indium antimonide (InSb) (space group R3m), using the BiSb cell parameters by PBEsol → elastic-constant Debye temperature T$_D$ 141.3 K [expt.: unstrained InSb (F-43m): Debye temperature = 207 K]
CaSe2 (space group C2/c) by r2SCAN → elastic-constant Debye temperature T$_D$ 251.6 K
TaWNiAl$_5$ (space group Pmm2) by PBEsol → elastic-constant Debye temperature T$_D$ 464.9 K
CsNa$_2$As (space group R$\bar{3}$m) by MACE-MPA-0 (machine-learned potential) → elastic-constant Debye temperature T$_D$ 175.0 K
CaRhIn (space group Pnma) by PBEsol → elastic-constant Debye temperature T$_D$ 237.8 K
Ca$_2$LaTaO$_6$ (space group R$\bar{3}$) by r2SCAN → elastic-constant Debye temperature T$_D$ 458.1 K
infinite-layer SrCuO2 (space group P4/mmm) by PBEsol → elastic-constant Debye temperature T$_D$ 487.1 K
IrPt2PdSi4 (space group Pm) by PBEsol → elastic-constant Debye temperature T$_D$ 370.0 K